compound & case & functional & remark & result \\
\hline
vanadium-doped 2H-WS2 (P63/mmc) at a doping concentration of 2.3×10²¹ cm⁻³ (12.5% of W sites) & periodically doped bulk layered solid, neutral dopants, cell held at the pristine r2SCAN+rVV10 size and shape, no spin-orbit interaction & TASK on r2SCAN+rVV10 geometries & not checked against measurements & shift on doping of the lowest level into which the valence band edge splits (minority spin) -0.811 eV; spectral weight of the lowest level into which the valence band edge splits (minority spin) 10 %; shift on doping of the second-lowest level into which the valence band edge splits (minority spin) 0.307 eV; spectral weight of the second-lowest level into which the valence band edge splits (minority spin) 89 % \\
wz-GaN:Mg,Zr with 12.5% Mg and 12.5% Zr as percentages of all cation sites & cell and ions relaxed to zero stress, single Ga36Mg6Zr6N48 SQS cell & DFT (PBEsol) & the same calculation in r2SCAN+rVV10 missed its lab check & optical permittivity perpendicular to c 6.18; optical permittivity along c 6.46 \\
gaseous CrOF4 & name: tetrafluorooxochromium & ωB97X-D3(BJ) & - & zero-point energy 0.391 eV; lowest harmonic wavenumber 111 cm-1; highest harmonic wavenumber 1238 cm-1 \\
amorphous In-Ga-O with In:Ga = 3:1 & O atom (bonded to 4 In; 3.85 Å from the defect) at interstitial H (charge -1; as a hydroxyl; nearest metals In at 2.6 Å, In at 2.6 Å, In at 3.2 Å, Ga at 3.2 Å and In at 3.3 Å) & DFT (r2SCAN) & such values missed their lab check; a learned potential made the glass; it may ionize in a larger cell; metals trap two of the electrons, and in HSE06 such forms are almost never as stable as charge +1 & quadrupole coupling C_Q of ¹⁷O 2.30 MHz; field-gradient asymmetry η 0.86 \\